First-principles data

Rb2UBr4Cl2 (No. 12) was studied in r2SCAN+U, where its magnitude of the Br quadrupole coupling constant equals 59.1 MHz, its highest nuclear quadrupole resonance frequency of bromine equals 30.2 MHz, its electric field gradient V$_{zz}$ at Cl equals 3.90 ×10²¹ V/m², its Cl-site field-gradient asymmetry parameter equals 0.65, its magnitude of the Cl quadrupole coupling constant equals 7.70 MHz and its highest nuclear quadrupole resonance frequency of chlorine equals 4.11 MHz.
Sc$_{2}$Pd$_{4}$CuSn (R-3m) was studied in r2SCAN meta-GGA, where its magnitude of the Cu quadrupole coupling constant equals 3.49 MHz, its highest nuclear quadrupole resonance frequency of copper equals 1.75 MHz, its electric field gradient V$_{zz}$ at Sn equals -0.45 ×10²¹ V/m² and its Sn-site field-gradient asymmetry parameter equals 0.00.
CoPt$_{5}$Sb (P4/mmm) was studied in r2SCAN meta-GGA, where its magnitude of the Sb quadrupole coupling constant equals 51.4 MHz and its highest nuclear quadrupole resonance frequency of antimony equals 15.4 MHz.
InNb(PO$_{4}$)$_{2}$(SO$_{4}$) (Cc) was studied in r2SCAN meta-GGA, where its magnitude of the Nb quadrupole coupling constant equals 61.9 MHz, its highest nuclear quadrupole resonance frequency of niobium equals 10.1 MHz, its electric field gradient V$_{zz}$ at S equals -2.79 ×10²¹ V/m², its S-site field-gradient asymmetry parameter equals 0.48, its magnitude of the S quadrupole coupling constant equals 4.68 MHz and its highest nuclear quadrupole resonance frequency of sulfur equals 2.43 MHz.
CsSrTiF6 (Imma) was studied in r2SCAN+U, where its magnitude of the Sr quadrupole coupling constant equals 61.1 MHz, its highest nuclear quadrupole resonance frequency of strontium equals 9.39 MHz, its electric field gradient V$_{zz}$ at Ti equals -6.74 ×10²¹ V/m², its Ti-site field-gradient asymmetry parameter equals 0.76, its magnitude of the Ti quadrupole coupling constant equals 40.3 MHz and its highest nuclear quadrupole resonance frequency of titanium equals 8.09 MHz.
Within r2SCAN meta-GGA, SrCo$_{2}$P$_{4}$ (I4/mmm) is found to have a magnitude of the Co quadrupole coupling constant of 24.3 MHz, a highest nuclear quadrupole resonance frequency of cobalt of 5.21 MHz, an electric field gradient V$_{zz}$ at P of 7.06 ×10²¹ V/m² and a P-site field-gradient asymmetry parameter of 0.67.
C$_{8}$H$_{4}$Cl$_{2}$N$_{2}$ (C2/c) was studied in r2SCAN+rVV10, where its magnitude of the Cl quadrupole coupling constant equals 69.1 MHz and its highest nuclear quadrupole resonance frequency of chlorine equals 34.8 MHz.
NiAs-type chromium antimonide was studied in r2SCAN meta-GGA, where its magnitude of the Sb quadrupole coupling constant equals 93.3 MHz and its highest nuclear quadrupole resonance frequency of antimony equals 28.0 MHz.